First-principles data

Q: What does HSE06 give for orthorhombic AgBaS3Y in Cmcm, orthorhombic?
A: The theoretical smallest valence-to-conduction band separation at the same k-point is 2.82 eV and the theoretical electronic band gap Eg with SOC included is 2.54 eV.